Compound	Space group	Method	Result
monoclinic FeV3S4Cl4	Cc	r²SCAN+D4	elastic shear modulus 16 GPa; modulus of elasticity 42 GPa
cubic Ni3Pd4Ga	Im-3m	PBEsol	formation energy from the elements -0.17 eV atom⁻¹